DFT results

We ran DFT (r2SCAN) on PbMg2SeTe2 (Cm) and found that its lowest zone-center optical phonon frequency (negative if imaginary) is 32.00 cm-1, its mean clamped-ion dielectric constant is 6.006 and its long-wavelength index of refraction (isotropic average) is 2.451. We ran DFT (r2SCAN) on AlIrMnTa (F-43m) (-0.75% uniaxial deformation along [111]) and found that its lowest zone-center optical phonon frequency (negative if imaginary) is 174.5 cm-1. When Fe2P-type Pd2Ge (+3% (0001) biaxial strain, out-of-plane dimension fixed) is calculated with DFT (PBEsol), the lowest zone-center optical phonon frequency (negative if imaginary) is 43.30 cm-1. We ran DFT (PBEsol) on AgMo (P21/m) and found that its lowest zone-center optical phonon frequency (negative if imaginary) is 98.14 cm-1, its λ_e-ph is 0.369 and its electronic mean free path at T = 300 K is 7.515 nm. We ran MACE-MPA-0 (machine-learned potential) on SrSb2HfO6 (R3) and found that its lowest zone-center optical phonon frequency (negative if imaginary) is 58.66 cm-1. When GaIn3Se2S2 (R3m) is calculated with HSE06+D3(BJ), the lowest zone-center optical phonon frequency (negative if imaginary) is 23.57 cm-1. When Re2MoS5Se (Cm) is calculated with PET-OMAD-S+D3(BJ) (machine-learned potential), the lowest zone-center optical phonon frequency (negative if imaginary) is 90.01 cm-1. We ran DFT (r2SCAN) on Au2Sc2SeS3 (Cm) and found that its lowest zone-center optical phonon frequency (negative if imaginary) is 47.83 cm-1.